Simulation summary

## Zr2SnPtSe8 (space group P3m1), neutral Se vacancy (site 1 of 8), 36-atom cell, from the pure elements
rVV10 results
formation energy: 2.98 eV

## RbKCaH4 (space group I4mm), (100)-oriented surface, thickness t = 4.4 Å
HSE06 hybrid DFT results
calculated smallest direct gap: 4.246 eV

## MgGeP2 (magnesium germanium diphosphide) (space group I-42d), Pt at the Ge position (Pt_Ge), 1/8 substitution
SCAN results
remark: doubtful: it includes the strain energy of another functional's geometry
substitution energy: 1.10 eV

## ScHfZnIn (space group P4mm), (110)-oriented surface, thickness t = 8.9 Å
MACE-MPA-0 (machine-learned potential) results
surface energy: 1.28 J/m²